Computed values

Compound  System  Functional  Remark  Result
the reaction HI* + Cl* → HCl* + I* on Rh(111) precovered with 6.0 Cl per nm²  1.01 nm² cell  rev-vdW-DF2  this method missed its lab check on clean surfaces' barriers; the barrier may be too low, as DFT didn't follow the whole path; DFT didn't follow the whole path  activation energy relative to the separately adsorbed reactants 0.61 eV; reverse barrier referenced to the products adsorbed separately 1.21 eV
the reaction IrF6* + B* → IrF5* + BF* on Ir(211) precovered with 3.7 B per nm²  1.09 nm² cell  rev-vdW-DF2  this method missed its lab check on clean surfaces' barriers; the barrier may be too high, as the path starts above the reactants' lowest state  activation energy relative to the separately adsorbed reactants 0.66 eV
the reaction CH3NC(CH3)NC* + O* → CH2NC(CH3)NC* + OH* on Co(0001)  -  optB88-vdW//rev-vdW-DF2  the same calculation in rev-vdW-DF2 missed its lab check  activation energy relative to the separately adsorbed reactants 1.43 eV
the reaction Si3H8* + Br* → SiH3SiH2SiH2* + HBr* on Si/Ti-terminated C54-TiSi2(131) (axes a < b < c)  -  r2SCAN+rVV10//rev-vdW-DF2  the same calculation in rev-vdW-DF2 missed its lab check; the saddle has no imaginary mode on a rigid slab; close to its periodic image, so may depend on the cell's size  activation energy relative to the separately adsorbed reactants 2.22 eV
the reaction Ru(Me-amd)2* + H* → Ru(Me-amd)* + HMe-amd* on Al/Ru-terminated RuAl(110)  HMe-amd: N,N'-dimethylacetamidine, Me-amd: N,N'-dimethylacetamidinate  optB88-vdW//rev-vdW-DF2  the same calculation in rev-vdW-DF2 missed its lab check; the saddle is only one stage's, and another may be higher; the barrier may be far too high, as the path may not begin at the reactant's lowest pose; DFT didn't follow the whole path  activation energy relative to the separately adsorbed reactants 2.37 eV
the reaction Cu(dmap)2* + H* → Cu(dmap)* + Hdmap* on Al-terminated θ-CuAl2(001) precovered with 16.4 H per nm²  1.83 nm² cell, Hdmap: 1-dimethylamino-2-propanol, dmap: 1-dimethylamino-2-propoxide  RPBE//rev-vdW-DF2  the surface itself rearranges; a bond is so stretched that an adsorbate may be little more than its pieces; the layer rearranges into a higher form than its reference, and a lower one may exist; an adsorbed state may be short-lived; it may split as it lands; the barrier may be far too high, as the path may not begin at the reactant's lowest pose; may include a further rebuilding of the surface  activation energy relative to the separately adsorbed reactants 3.22 eV
the reaction Sc(MeCp)3* + H* → Sc(MeCp)2* + MeCpH* on Al/Sc-terminated Al3Sc(111) precovered with 6.9 H per nm²  2.03 nm² cell, MeCpH: 1-methylcyclopentadiene  rev-vdW-DF2  this method missed its lab check on clean surfaces' barriers; the surface itself rearranges; the layer rearranges into a higher form than its reference, and a lower one may exist; the search may have missed a lower arrangement of the layer; the path may rise further; the barrier may be too low, as DFT didn't follow the whole path; only an estimate, as no saddle converged  activation energy relative to the separately adsorbed reactants 1.48 eV
the reaction HI* + O* → OH* + I* on Si/Ti-terminated Ti5Si3(0001)  -  rev-vdW-DF2  this method missed its lab check; the program warned about an electronic state; an adsorbed atom has sunk below the surface; the barrier may be far too high, as the path may not begin at the reactant's lowest pose  activation energy relative to the separately adsorbed reactants 0.73 eV